Computed values

According to PET-MAD-S 1.6 (machine-learned potential), La₄Y₄Bi₃Sb [I4mm] has a bulk modulus B of 56 GPa.
At the GGA-PBEsol level, YGe₃ [Pm3̄m] shows a bulk modulus B of 81 GPa.
According to PET-OMAD-S (machine-learned potential), Sc3InAl2N6 [P-3m1] has a bulk modulus B of 217 GPa.
At the PET-OMAD-S (machine-learned potential) level, TaSiBi [P4/nmm] shows a bulk modulus B of 121 GPa.
According to r2SCAN meta-GGA, GaAl₂P₂As [Imm2] has a bulk modulus B of 85 GPa.
At the HSE06 hybrid DFT level, SrZrPt2 [P4/mmm] shows a bulk modulus B of 92 GPa.
At the GGA-PBEsol level, HfZr₂TiN₄ [Pmmm] shows a bulk modulus B of 273 GPa.
According to DFT-LDA, Tl₂Li₃I₅ [C2/m] (remark: doubtful: this method may have relaxed the cell to another structure than the given one) has a bulk modulus B of 26 GPa.
According to r2SCAN meta-GGA, CrMn₂Ni [Fm3̄m] (remark: doubtful) has a bulk modulus B of 133 GPa.
According to PET-MAD-S 1.6 (machine-learned potential), PbHg₂MgTeS₃ [P1] has a bulk modulus B of 32 GPa.
According to PET-OMAD-S (machine-learned potential), γ-TiAl [P4/mmm] has a bulk modulus B of 107 GPa. In experiments on TiAl (γ, P4/mmm), the bulk modulus is 111 GPa.
At the PET-MAD-S 1.6 (machine-learned potential) level, Rb₂NaMgF₆ [Fm3̄m] shows a bulk modulus B of 42 GPa.